Computed values

At the r²SCAN+rVV10 level, Ag2SbCl8 (space group C2/m) shows an Im ε_inter at ħω = 3 eV of 1.5 and an Im ε_inter at ħω = 5 eV of 1.2.
According to r²SCAN+rVV10, Ba7InSb2O2 (space group I4/mmm) has an avg. Bader vol. (Ba) of 29.6 Å³, an avg. Bader vol. (In) of 56.6 Å³, an avg. Bader vol. (Sb) of 59.6 Å³ and an avg. Bader vol. (O) of 16.8 Å³.